Computed values

| Compound | Space group | Theory | Modulus of rigidity [GPa] | Young's modulus E [GPa] |
|---|---|---|---|---|
| AuBi<sub>4</sub>Rh | Cm | r²SCAN | 18 | 48 |